Relaxed structures from a DFT study of Pd at the Σ5 (001) twist grain boundary in fcc Cu

They can include metastable forms and reference structures, such as a clean host or a free molecule. Learned potentials proposed many of the starting structures, and made any amorphous part.

A periodic cell (Cu149Pd), relaxed in r2SCAN with the first 20 atoms held:
150
Lattice="5.6536 5.6536 0 -5.6536 5.6536 0 -2.8221 -0.5261 27.4167" pbc="T T T"
Cu 0.778 2.521 0.184
Cu -0.217 4.824 0.183
Cu -3.695 6.005 0.18
Cu 1.959 6.004 0.18
Cu -1.391 6.999 0.187
Cu 4.263 6.999 0.187
Cu 0.778 8.175 0.184
Cu -0.217 10.479 0.183
Cu -1.39 2.632 25.441
Cu -3.695 3.625 25.447
Cu -5.87 4.803 25.442
Cu -0.216 4.804 25.442
Cu -4.876 7.107 25.445
Cu 0.778 7.106 25.445
Cu -1.39 8.286 25.441
Cu -3.695 9.279 25.447
Cu -2.543 0.307 25.665
Cu -2.543 5.96 25.665
Cu -5.37 3.142 27.379
Cu 0.284 3.142 27.379
Cu -0.875 3.118 1.921
Cu -4.217 4.229 1.918
Cu 1.437 4.23 1.918
Cu -1.99 5.346 1.918
Cu 3.664 5.346 1.919
Cu -3.102 7.655 1.92
Cu 2.552 7.656 1.92
Cu -0.875 8.772 1.92
Cu 0.283 0.847 1.982
Cu 0.283 6.5 1.982
Cu -1.422 1.413 3.723
Cu 0.847 2.553 3.722
Cu -2.546 3.675 3.732
Cu 3.108 3.675 3.731
Cu -0.285 4.798 3.721
Cu -3.669 5.935 3.722
Cu 1.985 5.935 3.723
Cu -1.422 7.067 3.721
Cu 0.846 8.207 3.722
Cu -0.285 10.451 3.721
Cu 0.28 0.848 5.504
Cu -0.849 3.11 5.515
Cu -4.243 4.244 5.515
Cu 1.411 4.243 5.515
Cu -1.979 5.371 5.515
Cu 3.675 5.37 5.515
Cu 0.279 6.502 5.504
Cu -3.113 7.633 5.513
Cu 2.54 7.633 5.51
Cu -0.85 8.763 5.514
Cu -1.416 1.412 7.297
Cu 0.845 2.546 7.3
Cu -2.545 3.675 7.299
Cu -0.284 4.808 7.307
Cu -3.68 5.94 7.3
Cu 1.973 5.94 7.297
Cu -1.416 7.066 7.3
Cu 0.845 8.2 7.296
Cu -2.546 9.33 7.302
Cu -0.284 10.462 7.307
Cu -0.853 3.102 9.092
Cu -4.235 4.241 9.091
Cu 1.415 4.245 9.09
Cu -1.988 5.371 9.09
Cu 3.662 5.376 9.091
Cu -5.376 6.509 9.091
Cu 0.281 6.514 9.093
Cu -3.113 7.634 9.086
Cu 2.54 7.635 9.081
Cu -0.849 8.76 9.089
Cu -5.942 4.809 10.838
Cu -0.288 4.809 10.838
Cu -1.448 1.421 10.9
Cu 0.853 2.538 10.884
Cu -2.552 3.648 10.898
Cu -3.671 5.948 10.886
Cu 1.978 5.969 10.899
Cu -1.426 7.08 10.885
Cu 0.875 8.197 10.899
Cu -2.556 9.324 10.883
Cu -0.778 3.121 12.643
Cu -4.253 4.317 12.641
Cu 1.367 4.343 12.648
Cu 3.675 5.3 12.645
Cu 0.205 6.498 12.644
Cu -1.945 5.274 12.654
Cu -5.475 6.466 12.652
Cu -0.752 8.807 12.652
Cu -3.113 1.986 12.866
Pd -3.113 7.639 12.873
Cu -5.939 4.82 14.59
Cu -0.285 4.82 14.59
Cu -1.444 2.505 14.811
Cu -3.618 3.668 14.809
Cu 2.032 3.696 14.827
Cu -2.597 5.952 14.831
Cu 3.051 5.981 14.809
Cu -4.811 7.138 14.827
Cu 0.871 7.144 14.807
Cu -1.416 8.162 14.831
Cu 0.268 3.155 16.547
Cu -4.27 5.376 16.548
Cu 1.39 5.385 16.549
Cu -0.835 6.493 16.548
Cu -1.954 9.926 16.549
Cu -0.845 0.845 16.551
Cu -3.112 1.997 16.608
Cu -1.959 4.263 16.552
Cu -3.113 7.651 16.597
Cu 0.276 8.803 16.551
Cu -1.407 2.563 18.348
Cu -3.677 3.7 18.348
Cu 1.977 3.699 18.341
Cu -2.547 5.949 18.34
Cu 3.107 5.948 18.347
Cu -4.814 7.087 18.341
Cu 0.839 7.087 18.349
Cu -1.408 8.216 18.341
Cu -5.937 4.824 18.356
Cu -0.283 4.823 18.356
Cu -0.849 0.868 20.131
Cu -3.112 1.998 20.124
Cu -5.372 3.129 20.14
Cu 0.284 3.128 20.139
Cu -1.978 4.259 20.13
Cu -4.241 5.391 20.129
Cu 1.412 5.389 20.13
Cu -0.852 6.522 20.13
Cu -3.112 7.651 20.12
Cu -1.979 9.91 20.129
Cu -2.545 0.302 21.905
Cu -1.422 2.563 21.915
Cu -3.667 3.694 21.915
Cu -5.937 4.832 21.917
Cu -0.283 4.832 21.916
Cu -2.546 5.956 21.905
Cu -4.805 7.079 21.915
Cu 0.848 7.079 21.915
Cu -1.422 8.216 21.916
Cu -3.667 9.347 21.915
Cu -5.37 3.128 23.65
Cu 0.284 3.129 23.65
Cu -3.101 1.974 23.712
Cu -1.99 4.284 23.712
Cu -4.215 5.4 23.714
Cu 1.439 5.4 23.713
Cu -6.527 6.512 23.711
Cu -0.873 6.511 23.711
Cu -3.101 7.627 23.713
Cu -1.989 9.938 23.712

A periodic cell (Cu149Pd), relaxed in r2SCAN with the first 20 atoms held:
150
Lattice="5.6536 5.6536 0 -5.6536 5.6536 0 -2.8221 -0.5261 27.4167" pbc="T T T"
Cu 0.778 2.521 0.184
Cu -0.217 4.824 0.183
Cu -3.695 6.005 0.18
Cu 1.959 6.004 0.18
Cu -1.391 6.999 0.187
Cu 4.263 6.999 0.187
Cu 0.778 8.175 0.184
Cu -0.217 10.479 0.183
Cu -1.39 2.632 25.441
Cu -3.695 3.625 25.447
Cu -5.87 4.803 25.442
Cu -0.216 4.804 25.442
Cu -4.876 7.107 25.445
Cu 0.778 7.106 25.445
Cu -1.39 8.286 25.441
Cu -3.695 9.279 25.447
Cu -2.543 0.307 25.665
Cu -2.543 5.96 25.665
Cu -5.37 3.142 27.379
Cu 0.284 3.142 27.379
Cu -0.875 3.118 1.92
Cu -4.217 4.23 1.918
Cu 1.437 4.23 1.918
Cu -1.99 5.345 1.919
Cu 3.664 5.346 1.919
Cu -3.102 7.655 1.921
Cu 2.552 7.655 1.921
Cu -0.875 8.772 1.92
Cu 0.283 0.847 1.982
Cu 0.283 6.5 1.982
Cu -1.422 1.413 3.722
Cu 0.846 2.553 3.722
Cu -2.546 3.675 3.731
Cu 3.108 3.675 3.732
Cu -0.285 4.798 3.721
Cu -3.669 5.935 3.723
Cu 1.984 5.935 3.722
Cu -1.422 7.067 3.722
Cu 0.846 8.207 3.722
Cu -0.285 10.451 3.722
Cu 0.279 0.849 5.505
Cu -0.85 3.11 5.514
Cu -4.243 4.243 5.515
Cu 1.41 4.244 5.514
Cu -1.979 5.37 5.515
Cu 3.674 5.371 5.515
Cu 0.279 6.501 5.504
Cu -3.113 7.633 5.512
Cu 2.54 7.633 5.512
Cu -0.85 8.763 5.515
Cu -1.417 1.413 7.298
Cu 0.843 2.547 7.299
Cu -2.545 3.677 7.301
Cu -0.285 4.808 7.309
Cu -3.679 5.94 7.298
Cu 1.972 5.939 7.298
Cu -1.415 7.065 7.299
Cu 0.844 8.199 7.298
Cu -2.548 9.33 7.3
Cu -0.285 10.462 7.305
Cu -0.851 3.105 9.095
Cu -4.238 4.243 9.087
Cu 1.415 4.244 9.095
Cu -1.989 5.374 9.095
Cu 3.664 5.373 9.087
Cu -5.376 6.511 9.088
Cu 0.278 6.511 9.095
Cu -3.114 7.635 9.08
Cu 2.54 7.635 9.08
Cu -0.851 8.758 9.087
Cu -5.942 4.809 10.833
Cu -0.289 4.809 10.843
Cu -1.44 1.421 10.892
Cu 0.871 2.533 10.893
Cu -2.562 3.651 10.892
Cu -3.675 5.961 10.891
Cu 1.988 5.967 10.893
Cu -1.445 7.085 10.894
Cu 0.866 8.197 10.889
Cu -2.553 9.311 10.89
Cu -0.799 3.111 12.617
Cu -4.272 4.301 12.635
Cu 1.409 4.297 12.613
Cu -1.989 5.321 12.617
Cu 3.694 5.316 12.639
Cu -5.434 6.479 12.638
Cu 0.226 6.51 12.615
Cu -0.794 8.794 12.637
Cu -3.113 1.986 12.856
Cu -3.114 7.64 12.856
Cu -5.94 4.82 14.58
Pd -0.286 4.82 14.564
Cu -1.458 2.464 14.799
Cu -3.605 3.686 14.803
Cu 2.076 3.655 14.794
Cu -2.645 5.993 14.795
Cu 3.036 5.962 14.804
Cu -4.802 7.159 14.801
Cu 0.883 7.183 14.793
Cu -1.426 8.142 14.806
Cu -0.846 0.836 16.544
Cu -4.274 5.386 16.542
Cu 0.277 8.811 16.543
Cu -1.951 9.916 16.544
Cu -3.114 1.996 16.603
Cu 0.272 3.137 16.557
Cu -1.972 4.267 16.558
Cu 1.401 5.38 16.556
Cu -0.841 6.51 16.556
Cu -3.113 7.651 16.603
Cu -1.41 2.561 18.346
Cu -3.679 3.702 18.345
Cu 1.979 3.698 18.346
Cu -0.283 4.823 18.35
Cu -2.549 5.949 18.344
Cu 3.109 5.945 18.343
Cu -4.818 7.085 18.345
Cu 0.84 7.088 18.346
Cu -1.405 8.218 18.345
Cu -5.937 4.824 18.356
Cu -0.852 0.867 20.132
Cu -3.112 1.997 20.122
Cu -5.37 3.129 20.141
Cu 0.282 3.129 20.138
Cu -1.978 4.258 20.128
Cu -4.242 5.39 20.131
Cu 1.412 5.389 20.128
Cu -0.851 6.521 20.129
Cu -3.112 7.651 20.121
Cu -1.977 9.91 20.131
Cu -2.547 0.302 21.905
Cu -1.422 2.563 21.915
Cu -3.666 3.693 21.914
Cu -5.937 4.832 21.918
Cu -0.284 4.832 21.916
Cu -2.546 5.956 21.905
Cu -4.806 7.08 21.914
Cu 0.848 7.078 21.915
Cu -1.422 8.215 21.915
Cu -3.668 9.347 21.914
Cu -5.369 3.128 23.649
Cu 0.284 3.129 23.65
Cu -3.101 1.973 23.712
Cu -1.99 4.285 23.712
Cu -4.215 5.4 23.713
Cu 1.439 5.399 23.713
Cu -6.527 6.512 23.711
Cu -0.873 6.511 23.711
Cu -3.101 7.627 23.712
Cu -1.99 9.938 23.711

A periodic cell (Cu149Pd), relaxed in r2SCAN with the first 20 atoms held:
150
Lattice="5.6536 5.6536 0 -5.6536 5.6536 0 -2.8221 -0.5261 27.4167" pbc="T T T"
Cu 0.778 2.521 0.184
Cu -0.217 4.824 0.183
Cu -3.695 6.005 0.18
Cu 1.959 6.004 0.18
Cu -1.391 6.999 0.187
Cu 4.263 6.999 0.187
Cu 0.778 8.175 0.184
Cu -0.217 10.479 0.183
Cu -1.39 2.632 25.441
Cu -3.695 3.625 25.447
Cu -5.87 4.803 25.442
Cu -0.216 4.804 25.442
Cu -4.876 7.107 25.445
Cu 0.778 7.106 25.445
Cu -1.39 8.286 25.441
Cu -3.695 9.279 25.447
Cu -2.543 0.307 25.665
Cu -2.543 5.96 25.665
Cu -5.37 3.142 27.379
Cu 0.284 3.142 27.379
Cu -0.874 3.107 1.92
Cu -4.216 4.218 1.917
Cu 1.438 4.218 1.916
Cu -1.99 5.333 1.916
Cu 3.664 5.334 1.916
Cu -3.101 7.643 1.922
Cu 2.552 7.643 1.921
Cu -0.874 8.761 1.92
Cu 0.283 0.835 1.981
Cu 0.283 6.488 1.981
Cu -1.422 1.39 3.72
Cu 0.847 2.53 3.721
Cu -2.545 3.652 3.73
Cu 3.108 3.652 3.73
Cu -0.284 4.774 3.72
Cu -3.668 5.912 3.721
Cu 1.985 5.911 3.72
Cu -1.421 7.043 3.721
Cu 0.847 8.183 3.721
Cu -0.284 10.428 3.719
Cu 0.28 0.813 5.5
Cu -0.849 3.074 5.513
Cu -4.243 4.208 5.513
Cu 1.411 4.208 5.513
Cu -1.978 5.336 5.511
Cu 3.675 5.335 5.511
Cu 0.282 6.467 5.503
Cu -3.113 7.6 5.511
Cu 2.542 7.598 5.509
Cu -0.848 8.729 5.511
Cu -1.415 1.363 7.295
Cu 0.844 2.499 7.297
Cu -2.546 3.631 7.296
Cu -0.284 4.761 7.304
Cu -3.68 5.895 7.292
Cu 1.977 5.893 7.296
Cu -1.413 7.021 7.292
Cu 0.848 8.154 7.297
Cu -2.544 9.285 7.299
Cu -0.284 10.415 7.305
Cu -0.86 3.044 9.086
Cu -4.233 4.192 9.089
Cu 1.414 4.184 9.085
Cu -1.989 5.322 9.081
Cu 3.666 5.314 9.096
Cu -5.377 6.451 9.089
Cu 0.281 6.454 9.087
Cu -3.108 7.576 9.075
Cu 2.545 7.576 9.079
Cu -0.844 8.7 9.088
Cu -5.927 4.741 10.835
Cu -0.308 4.74 10.825
Cu -1.451 1.359 10.906
Cu 0.855 2.468 10.869
Cu -2.56 3.604 10.891
Cu -3.651 5.913 10.895
Cu 1.969 5.884 10.882
Cu -1.42 7.009 10.902
Cu 0.888 8.124 10.885
Cu -2.553 9.213 10.877
Cu -0.823 3.054 12.632
Cu 1.312 4.172 12.603
Cu -4.262 4.265 12.629
Cu 0.255 6.386 12.633
Cu -5.383 6.451 12.631
Pd 3.656 5.206 12.74
Cu -1.963 5.251 12.662
Cu -0.707 8.658 12.654
Cu -3.139 1.984 12.875
Cu -3.079 7.613 12.858
Cu -0.288 4.84 14.589
Cu -5.882 4.854 14.633
Cu -1.438 2.56 14.837
Cu -3.595 3.718 14.812
Cu 2.049 3.763 14.797
Cu -2.602 6.024 14.803
Cu -4.788 7.222 14.78
Cu 0.825 7.214 14.781
Cu -1.466 8.23 14.826
Cu 3.032 6.081 14.909
Cu 0.279 3.2 16.547
Cu -4.255 5.43 16.544
Cu -0.85 6.55 16.538
Cu -0.821 0.898 16.558
Cu -3.131 2.063 16.631
Cu -1.953 4.32 16.556
Cu 1.363 5.434 16.554
Cu -3.124 7.703 16.598
Cu 0.27 8.852 16.553
Cu -1.96 9.975 16.559
Cu -2.549 0.337 18.341
Cu -1.404 2.605 18.349
Cu 1.972 3.742 18.347
Cu -2.546 5.993 18.345
Cu -1.414 8.258 18.343
Cu -3.679 3.748 18.356
Cu -5.936 4.866 18.356
Cu -0.288 4.867 18.359
Cu -4.811 7.127 18.35
Cu 0.827 7.128 18.353
Cu -0.853 0.9 20.131
Cu -3.114 2.029 20.121
Cu -5.375 3.161 20.142
Cu 0.282 3.16 20.142
Cu -1.979 4.29 20.133
Cu -4.242 5.424 20.135
Cu 1.411 5.422 20.132
Cu -0.855 6.554 20.135
Cu -3.112 7.685 20.124
Cu -1.98 9.944 20.129
Cu -2.547 0.323 21.906
Cu -1.424 2.584 21.916
Cu -3.669 3.715 21.915
Cu -5.939 4.854 21.919
Cu -0.284 4.854 21.919
Cu -2.547 5.978 21.908
Cu -4.807 7.102 21.917
Cu 0.847 7.101 21.916
Cu -1.424 8.239 21.918
Cu -3.668 9.37 21.916
Cu -3.102 1.985 23.711
Cu -5.37 3.14 23.651
Cu 0.283 3.141 23.651
Cu -1.99 4.296 23.714
Cu -4.216 5.411 23.714
Cu 1.438 5.411 23.714
Cu -6.527 6.523 23.711
Cu -0.873 6.523 23.711
Cu -3.101 7.639 23.712
Cu -1.99 9.95 23.714

A periodic cell (Cu149Pd), relaxed in r2SCAN with the first 20 atoms held:
150
Lattice="5.6536 5.6536 0 -5.6536 5.6536 0 -2.8221 -0.5261 27.4167" pbc="T T T"
Cu 0.778 2.521 0.184
Cu -0.217 4.824 0.183
Cu -3.695 6.005 0.18
Cu 1.959 6.004 0.18
Cu -1.391 6.999 0.187
Cu 4.263 6.999 0.187
Cu 0.778 8.175 0.184
Cu -0.217 10.479 0.183
Cu -1.39 2.632 25.441
Cu -3.695 3.625 25.447
Cu -5.87 4.803 25.442
Cu -0.216 4.804 25.442
Cu -4.876 7.107 25.445
Cu 0.778 7.106 25.445
Cu -1.39 8.286 25.441
Cu -3.695 9.279 25.447
Cu -2.543 0.307 25.665
Cu -2.543 5.96 25.665
Cu -5.37 3.142 27.379
Cu 0.284 3.142 27.379
Cu -0.885 3.118 1.918
Cu -4.227 4.229 1.918
Cu 1.426 4.229 1.919
Cu -1.999 5.345 1.918
Cu 3.654 5.345 1.917
Cu -3.112 7.655 1.919
Cu 2.541 7.655 1.92
Cu -0.885 8.771 1.919
Cu 0.273 0.846 1.981
Cu 0.273 6.499 1.981
Cu -1.442 1.412 3.719
Cu 0.826 2.551 3.72
Cu -2.566 3.674 3.73
Cu 3.088 3.674 3.73
Cu -0.305 4.796 3.72
Cu -3.688 5.934 3.721
Cu 1.965 5.933 3.722
Cu -1.442 7.066 3.72
Cu 0.826 8.205 3.72
Cu -0.306 10.45 3.719
Cu 0.249 0.846 5.5
Cu -0.88 3.108 5.513
Cu -4.273 4.242 5.511
Cu 1.381 4.24 5.513
Cu -2.01 5.368 5.513
Cu 3.645 5.368 5.512
Cu 0.25 6.499 5.5
Cu -3.143 7.631 5.509
Cu 2.512 7.632 5.511
Cu -0.88 8.762 5.512
Cu -1.454 1.409 7.297
Cu 0.805 2.542 7.296
Cu -2.586 3.675 7.299
Cu -0.325 4.806 7.304
Cu -3.723 5.937 7.295
Cu 1.936 5.935 7.291
Cu -1.455 7.064 7.293
Cu 0.806 8.197 7.292
Cu -2.584 9.325 7.298
Cu -0.324 10.46 7.305
Cu -0.901 3.104 9.085
Cu -4.29 4.242 9.088
Cu 1.368 4.24 9.085
Cu -2.042 5.38 9.086
Cu 3.615 5.364 9.087
Cu -5.426 6.507 9.097
Cu 0.236 6.508 9.082
Cu -3.164 7.629 9.078
Cu 2.49 7.626 9.075
Cu -0.895 8.75 9.088
Cu -6.002 4.789 10.834
Cu -0.348 4.826 10.824
Cu -1.528 1.419 10.879
Cu 0.8 2.552 10.879
Cu -2.618 3.665 10.869
Cu 1.923 5.938 10.9
Cu -3.727 5.97 10.904
Cu -1.484 7.08 10.893
Cu 0.827 8.169 10.893
Cu -2.615 9.287 10.886
Cu -0.912 3.205 12.604
Cu -4.291 4.249 12.626
Cu 1.298 4.266 12.631
Cu -2.036 5.341 12.635
Cu -0.82 8.778 12.634
Cu 3.571 5.229 12.659
Pd -5.529 6.514 12.733
Cu 0.166 6.478 12.657
Cu -3.135 1.951 12.859
Cu -3.107 7.664 12.877
Cu -5.911 4.764 14.633
Cu -0.269 4.82 14.586
Cu -1.357 2.489 14.797
Cu -3.547 3.672 14.785
Cu 2.098 3.711 14.787
Cu -2.554 5.975 14.833
Cu 3.113 5.999 14.824
Cu 0.907 7.145 14.8
Cu -1.402 8.137 14.816
Cu -4.69 7.163 14.906
Cu -1.913 4.26 16.546
Cu 1.433 5.389 16.538
Cu 0.315 8.794 16.546
Cu -0.793 0.845 16.558
Cu -3.067 2.007 16.598
Cu 0.318 3.174 16.556
Cu -4.217 5.362 16.556
Cu -0.794 6.492 16.555
Cu -3.053 7.668 16.632
Cu -1.917 9.923 16.556
Cu -2.511 0.3 18.342
Cu -1.37 2.567 18.346
Cu -3.642 3.696 18.349
Cu -2.509 5.945 18.347
Cu -4.778 7.089 18.343
Cu 0.878 7.087 18.347
Cu 2.012 3.71 18.354
Cu -5.9 4.823 18.357
Cu -0.246 4.828 18.359
Cu -1.364 8.219 18.356
Cu -0.822 0.87 20.13
Cu -3.083 1.998 20.124
Cu -5.34 3.13 20.145
Cu 0.31 3.129 20.142
Cu -1.95 4.258 20.132
Cu -4.214 5.391 20.131
Cu 1.441 5.393 20.134
Cu -0.822 6.523 20.134
Cu -3.085 7.653 20.121
Cu -1.95 9.915 20.132
Cu -2.526 0.303 21.907
Cu -1.403 2.563 21.917
Cu -3.647 3.695 21.918
Cu -5.917 4.834 21.918
Cu -0.264 4.833 21.918
Cu -2.527 5.957 21.906
Cu -4.786 7.08 21.916
Cu 0.868 7.08 21.918
Cu -1.404 8.218 21.916
Cu -3.648 9.348 21.917
Cu -3.091 1.974 23.714
Cu -5.36 3.129 23.65
Cu 0.294 3.129 23.651
Cu -1.979 4.285 23.713
Cu -4.205 5.4 23.716
Cu 1.449 5.4 23.716
Cu -6.517 6.512 23.711
Cu -0.863 6.513 23.71
Cu -3.091 7.628 23.713
Cu -1.98 9.939 23.713

A periodic cell (Cu149Pd), relaxed in r2SCAN with the first 20 atoms held:
150
Lattice="5.6536 5.6536 0 -5.6536 5.6536 0 -2.8221 -0.5261 27.4167" pbc="T T T"
Cu 0.778 2.521 0.184
Cu -0.217 4.824 0.183
Cu -3.695 6.005 0.18
Cu 1.959 6.004 0.18
Cu -1.391 6.999 0.187
Cu 4.263 6.999 0.187
Cu 0.778 8.175 0.184
Cu -0.217 10.479 0.183
Cu -1.39 2.632 25.441
Cu -3.695 3.625 25.447
Cu -5.87 4.803 25.442
Cu -0.216 4.804 25.442
Cu -4.876 7.107 25.445
Cu 0.778 7.106 25.445
Cu -1.39 8.286 25.441
Cu -3.695 9.279 25.447
Cu -2.543 0.307 25.665
Cu -2.543 5.96 25.665
Cu -5.37 3.142 27.379
Cu 0.284 3.142 27.379
Cu -0.875 3.107 1.92
Cu -4.217 4.219 1.917
Cu 1.436 4.218 1.917
Cu -1.991 5.334 1.917
Cu 3.663 5.334 1.917
Cu -3.103 7.644 1.921
Cu 2.551 7.644 1.921
Cu -0.875 8.761 1.92
Cu 0.282 0.835 1.981
Cu 0.282 6.489 1.982
Cu -1.424 1.391 3.72
Cu 0.845 2.53 3.72
Cu -2.548 3.653 3.73
Cu 3.106 3.653 3.73
Cu -0.287 4.775 3.719
Cu -3.671 5.913 3.721
Cu 1.983 5.912 3.721
Cu -1.424 7.045 3.721
Cu 0.845 8.185 3.721
Cu -0.286 10.429 3.72
Cu 0.277 0.816 5.502
Cu -0.852 3.076 5.511
Cu -4.246 4.211 5.513
Cu 1.408 4.21 5.511
Cu -1.982 5.336 5.511
Cu 3.672 5.337 5.513
Cu 0.277 6.469 5.5
Cu -3.116 7.6 5.51
Cu 2.539 7.601 5.51
Cu -0.853 8.731 5.513
Cu -1.419 1.369 7.295
Cu 0.841 2.502 7.298
Cu -2.548 3.633 7.297
Cu -0.287 4.764 7.303
Cu -3.683 5.897 7.297
Cu 1.968 5.896 7.293
Cu -1.419 7.02 7.292
Cu 0.842 8.156 7.293
Cu -2.552 9.286 7.297
Cu -0.288 10.42 7.307
Cu -0.857 3.05 9.088
Cu -4.237 4.189 9.086
Cu 1.408 4.191 9.092
Cu -1.987 5.321 9.085
Cu 3.652 5.321 9.081
Cu -5.379 6.457 9.093
Cu 0.277 6.455 9.09
Cu -3.114 7.581 9.079
Cu 2.534 7.58 9.076
Cu -0.855 8.698 9.077
Cu -5.962 4.73 10.807
Cu -0.301 4.745 10.843
Cu -1.468 1.36 10.886
Cu 0.863 2.473 10.882
Cu -2.552 3.593 10.894
Cu -3.653 5.895 10.884
Cu 1.971 5.898 10.903
Cu -1.432 7.019 10.896
Cu 0.87 8.127 10.885
Cu -2.561 9.25 10.885
Cu -5.457 6.365 12.535
Cu -0.78 3.032 12.648
Cu -4.268 4.232 12.609
Cu 1.358 4.219 12.62
Cu 0.218 6.425 12.643
Cu -0.774 8.733 12.631
Cu -1.966 5.223 12.664
Cu 3.646 5.233 12.662
Cu -3.056 7.593 12.81
Cu -3.116 1.952 12.857
Cu -5.965 4.804 14.568
Cu -0.254 4.83 14.587
Pd -4.821 7.232 14.7
Cu -1.511 2.612 14.842
Cu -3.646 3.737 14.811
Cu 2.12 3.784 14.789
Cu -2.552 5.992 14.816
Cu 3.084 6.054 14.813
Cu 0.868 7.189 14.785
Cu -1.432 8.177 14.815
Cu -4.274 5.43 16.536
Cu 1.409 5.432 16.54
Cu -0.82 6.529 16.548
Cu 0.27 8.839 16.549
Cu -0.854 0.902 16.56
Cu -3.132 2.047 16.615
Cu 0.277 3.227 16.562
Cu -1.968 4.32 16.571
Cu -3.097 7.701 16.605
Cu -1.937 9.97 16.556
Cu -2.544 0.334 18.348
Cu -1.409 2.605 18.349
Cu -3.685 3.744 18.348
Cu 1.985 3.74 18.347
Cu -2.547 5.991 18.345
Cu -4.813 7.129 18.339
Cu -1.402 8.251 18.346
Cu -5.932 4.866 18.356
Cu -0.276 4.865 18.36
Cu 0.84 7.121 18.355
Cu -0.848 0.9 20.131
Cu -3.111 2.029 20.123
Cu -5.37 3.159 20.143
Cu 0.286 3.158 20.14
Cu -1.978 4.289 20.129
Cu -4.241 5.424 20.132
Cu 1.416 5.419 20.136
Cu -0.85 6.551 20.135
Cu -3.111 7.682 20.123
Cu -1.974 9.941 20.13
Cu -2.543 0.322 21.905
Cu -1.422 2.584 21.916
Cu -3.666 3.715 21.915
Cu -5.935 4.853 21.919
Cu -0.283 4.851 21.917
Cu -2.545 5.976 21.907
Cu -4.805 7.1 21.917
Cu 0.85 7.099 21.917
Cu -1.422 8.237 21.917
Cu -3.666 9.368 21.917
Cu -3.1 1.984 23.711
Cu -5.369 3.14 23.65
Cu 0.284 3.14 23.651
Cu -1.989 4.295 23.714
Cu -4.214 5.41 23.715
Cu 1.44 5.41 23.714
Cu -6.526 6.523 23.712
Cu -0.872 6.522 23.711
Cu -3.1 7.638 23.712
Cu -1.989 9.949 23.714
